First-principles data

[ωB97M-V//ωB97X-D3(BJ)] gaseous Mn(OH)(hfac), name: (hexafluoroacetylacetonato)(hydroxo)manganese (remark: not checked against measurements; spin-contaminated): vertical electron affinity = 1.50 eV, EA (adiabatic) = 2.04 eV, anion vertical electron detachment energy (VEDE) = 2.50 eV
[ωB97M-V//ωB97X-D3(BJ)] gaseous MnCp(CO)(CNMe), name: carbonyl(cyclopentadienyl)(methyl isocyanide)manganese (remark: not checked against measurements; a ground state's spin is unsure; spin-contaminated): vertical electron affinity = 0.05 eV, EA (adiabatic) = 0.83 eV